Calculated properties

B1 lead sulfide, substitutional Mg impurity at the Pb site (Mg_Pb)
functional: r2SCAN+rVV10
shortest Mg–S bond length, q = 0: 2.64 Å
displacement of Mg from the lattice site in charge state 0: 0.00 Å